PBEsol gives polar orthorhombic (Pca21) HfO2 with Gd on 12.5% of the cation sites and compensating vacancies on 3.12% of the O sites ((111) film at 0% biaxial strain, one quasi-random Hf28Gd4O62 cell, single domain, axis 1 the long one and 3 along the polarization as counted from fluorite) (remark: not checked against measurements) a piezoelectric constant e33 of -0.64 C/m², a piezoelectric constant e31 of -0.08 C/m², a piezoelectric constant e32 of -0.95 C/m², a piezoelectric constant e15 of 0.26 C/m² and a piezoelectric constant e24 of 0.70 C/m².
r2SCAN+rVV10 gives polar o-phase HfO2 (Pca21, No. 29) with anion-site fractions of 1.56% N and 1.56% H (no applied stress, Hf32O62NH model cell, single-domain crystal, axis convention: 1 the longest axis, 3 parallel to P on the fluorite-referenced branch) (remark: not checked against measurements) a piezoelectric constant e33 of -1.21 C/m², a piezoelectric constant e31 of -1.49 C/m², a piezoelectric constant e32 of -1.42 C/m², a piezoelectric constant e15 of -0.22 C/m² and a piezoelectric constant e24 of 0.60 C/m².
r2SCAN gives the polar Pca2₁ phase of ZrO2 with 6.25 cat.% Mg and 12.5 cat.% Nb (no applied stress, random alloy modelled by one Zr26Nb4Mg2O64 SQS, single-domain, axis convention: 1 the longest axis, 3 parallel to P on the fluorite-referenced branch) (remark: not checked against measurements) a piezoelectric constant e33 of -1.70 C/m², a piezoelectric constant e31 of -2.92 C/m², a piezoelectric constant e32 of -2.21 C/m², a piezoelectric constant e15 of -0.40 C/m² and a piezoelectric constant e24 of 0.79 C/m².
HSE06 gives polar orthorhombic (Pca21) Hf0.5Zr0.5O2 with Sc on 3.12% of the cation sites and H on 1.56% of the anion sites (stress-free, one quasi-random Zr16Hf15ScO63H cell, single domain, axis 1 the long one and 3 along the polarization as counted from fluorite) (remark: not checked against measurements) a piezoelectric constant e33 of -1.26 C/m², a piezoelectric constant e31 of -1.83 C/m², a piezoelectric constant e32 of -1.54 C/m², a piezoelectric constant e15 of -0.31 C/m² and a piezoelectric constant e24 of 0.55 C/m².
r2SCAN predicts that wurtzite GaN with 33.3% Nd on the cation sublattice (zero external stress, random alloy modelled by one Ga32Nd16N48 SQS, no domain walls) (remark: not checked against measurements) has a piezoelectric constant e33 of 1.17 C/m², a piezoelectric constant e31 of -0.74 C/m², a piezoelectric constant e15 of -0.45 C/m² and a piezoelectric constant e31,f of a clamped film of -1.30 C/m².
PBEsol predicts that polar orthorhombic ZrO2 doped with 3.12% Sr (cation-site basis) with both compensating (1.56%) and uncompensated (3.12%) vacancies on the O sites (no applied stress, random alloy modelled by one Zr31SrO61 SQS, single-domain, axis convention: 1 the longest axis, 3 parallel to P on the fluorite-referenced branch) (remark: not checked against measurements) has a piezoelectric constant e33 of -1.79 C/m², a piezoelectric constant e31 of -0.97 C/m², a piezoelectric constant e32 of -1.64 C/m², a piezoelectric constant e15 of -0.14 C/m² and a piezoelectric constant e24 of 0.71 C/m².
LDA gives the polar Pca2₁ phase of HfO2 with 12.5 cat.% Y and 6.25 cat.% Mo (no applied stress, random alloy modelled by one Hf26Y4Mo2O64 SQS, single-domain, axis convention: 1 the longest axis, 3 parallel to P on the fluorite-referenced branch) (remark: not checked against measurements) a piezoelectric constant e33 of -1.71 C/m², a piezoelectric constant e31 of -1.67 C/m², a piezoelectric constant e32 of -1.54 C/m², a piezoelectric constant e15 of -0.22 C/m² and a piezoelectric constant e24 of 0.73 C/m².
HSE06 gives wurtzite GaN co-doped with Sr (25% of cation sites) and Ti (25% of cation sites) (zero external stress, random alloy modelled by one Ga24Sr12Ti12N48 SQS, no domain walls) (remark: not checked against measurements) a piezoelectric constant e33 of 1.08 C/m², a piezoelectric constant e31 of -0.30 C/m², a piezoelectric constant e15 of -0.23 C/m² and a piezoelectric constant e31,f of a clamped film of -0.82 C/m².
PBEsol predicts that Hf0.25Zr0.75O2:La (Pca2₁, 12.5% cation-site substitution, 3.12% of O sites vacant for charge balance) (no applied stress, random alloy modelled by one Zr21Hf7La4O62 SQS, single-domain, axis convention: 1 the longest axis, 3 parallel to P on the fluorite-referenced branch) (remark: not checked against measurements; the polar phase is strongly distorted) has a piezoelectric constant e33 of -0.36 C/m², a piezoelectric constant e31 of -0.09 C/m², a piezoelectric constant e32 of -0.63 C/m², a piezoelectric constant e15 of 0.14 C/m² and a piezoelectric constant e24 of 0.72 C/m².
LDA predicts that wurtzite GaN co-doped with Sr (4.17% of cation sites) and Ge (4.17% of cation sites) (zero external stress, random alloy modelled by one Ga44Sr2Ge2N48 SQS, no domain walls) (remark: not checked against measurements) has a piezoelectric constant e33 of 0.80 C/m², a piezoelectric constant e31 of -0.43 C/m², a piezoelectric constant e15 of -0.34 C/m² and a piezoelectric constant e31,f of a clamped film of -0.65 C/m².
LDA gives ZrO2:Nd (Pca2₁, 6.25% cation-site substitution, 1.56% of O sites vacant for charge balance) ((111) film, +2% biaxial strain, Zr30Nd2O63 SQS cell, single domain, axis 1 = long axis, axis 3 ∥ P (fluorite reference)) (remark: not checked against measurements) a piezoelectric constant e33 of -1.73 C/m², a piezoelectric constant e31 of -1.60 C/m², a piezoelectric constant e32 of -1.98 C/m², a piezoelectric constant e15 of -0.22 C/m² and a piezoelectric constant e24 of 0.81 C/m².
r2SCAN predicts that polar orthorhombic (Pca2_1) HfO2, Al on 3.12% of cation sites, Sc on 3.12% of cation sites, compensating O vacancies on 1.56% of O sites (no applied stress, random alloy modelled by one Hf30AlScO63 SQS, single-domain, axis convention: 1 the longest axis, 3 parallel to P on the fluorite-referenced branch) (remark: not checked against measurements) has a piezoelectric constant e33 of -1.39 C/m², a piezoelectric constant e31 of -1.58 C/m², a piezoelectric constant e32 of -1.30 C/m², a piezoelectric constant e15 of -0.20 C/m² and a piezoelectric constant e24 of 0.59 C/m².
HSE06 predicts that the polar Pca2₁ phase of Hf0.5Zr0.5O2 with 3.12 cat.% Y and 3.12 cat.% P (no applied stress, random alloy modelled by one Hf15Zr15YPO64 SQS, single-domain, axis convention: 1 the longest axis, 3 parallel to P on the fluorite-referenced branch) (remark: not checked against measurements) has a piezoelectric constant e33 of -1.21 C/m², a piezoelectric constant e31 of -2.01 C/m², a piezoelectric constant e32 of -1.59 C/m², a piezoelectric constant e15 of -0.26 C/m² and a piezoelectric constant e24 of 0.55 C/m².
HSE06 predicts that wurtzite AlN co-doped with Ga (4.17% of cation sites) and Gd (4.17% of cation sites) (zero external stress, random alloy modelled by one Al44Ga2Gd2N48 SQS, no domain walls) (remark: not checked against measurements) has a piezoelectric constant e33 of 1.52 C/m², a piezoelectric constant e31 of -0.60 C/m², a piezoelectric constant e15 of -0.35 C/m² and a piezoelectric constant e31,f of a clamped film of -1.08 C/m².
HSE06 gives the polar Pca2₁ phase of HfO2 with 3.12 cat.% Y and 3.12 cat.% P (no applied stress, random alloy modelled by one Hf30YPO64 SQS, single-domain, axis convention: 1 the longest axis, 3 parallel to P on the fluorite-referenced branch) (remark: not checked against measurements) a piezoelectric constant e33 of -1.17 C/m², a piezoelectric constant e31 of -2.03 C/m², a piezoelectric constant e32 of -1.50 C/m², a piezoelectric constant e15 of -0.29 C/m² and a piezoelectric constant e24 of 0.51 C/m².
PBEsol predicts that polar orthorhombic (Pca21) HfO2 with Sc on 6.25% of the cation sites and H on 3.12% of the anion sites (stress-free, one quasi-random Hf30Sc2O62H2 cell, single domain, axis 1 the long one and 3 along the polarization as counted from fluorite) (remark: not checked against measurements) has a piezoelectric constant e33 of -1.21 C/m², a piezoelectric constant e31 of -1.44 C/m², a piezoelectric constant e32 of -1.36 C/m², a piezoelectric constant e15 of -0.22 C/m² and a piezoelectric constant e24 of 0.59 C/m².